Relaxed structures from a DFT study of a free-standing 1.06 nm diameter [2-1-10] nanowire of Cu2Al3 (P-3m1); 25 atoms per repeat

They can include metastable forms, forms that only their symmetry keeps from distorting, and reference structures, such as a clean host or a free molecule. Many lattices were held, and may come from another functional.

A wire (15 Al and 10 Cu atoms), relaxed in PBEsol:
25
Lattice="4.0963 0 0 0 21.5 0 0 -10.75 18.6196" pbc="T F F"
Al 2.048 6.161 4.982
Al 0 2.533 5.154
Cu 2.048 3.781 5.773
Cu 0 7.255 5.981
Al 0 4.857 6.642
Al 2.048 8.502 6.572
Al 2.048 1.417 6.717
Cu 2.048 6.013 7.499
Cu 0 9.34 7.521
Cu 0 2.387 7.65
Al 2.048 3.606 8.439
Al 0 7.07 8.466
Al 2.048 5.934 9.942
Al 0 9.408 9.929
Al 0 2.387 10.081
Cu 2.048 3.678 10.869
Cu 0 6.981 10.884
Al 2.048 8.378 11.662
Al 2.048 1.33 11.864
Al 0 4.743 11.884
Cu 0 9.403 12.332
Cu 2.048 5.998 12.508
Cu 0 2.41 12.556
Al 2.048 3.609 13.432
Al 0 7.193 13.404

A wire (15 Al and 10 Cu atoms), relaxed in r2SCAN:
25
Lattice="4.0963 0 0 0 21.5 0 0 -10.75 18.6196" pbc="T F F"
Al 2.048 6.174 5.005
Al 0 2.503 5.18
Cu 2.048 3.785 5.769
Cu 0 7.266 5.954
Al 0 4.852 6.59
Al 2.048 8.489 6.59
Al 2.048 1.429 6.67
Cu 2.048 5.968 7.517
Cu 0 9.339 7.521
Cu 0 2.337 7.672
Al 2.048 3.57 8.437
Al 0 7.07 8.445
Al 2.048 5.945 9.942
Al 0 9.404 9.927
Al 0 2.418 10.09
Cu 2.048 3.685 10.86
Cu 0 7.007 10.861
Al 2.048 8.38 11.742
Al 2.048 1.339 11.889
Al 0 4.758 11.889
Cu 0 9.433 12.326
Cu 2.048 5.985 12.509
Cu 0 2.409 12.564
Al 2.048 3.614 13.416
Al 0 7.215 13.379
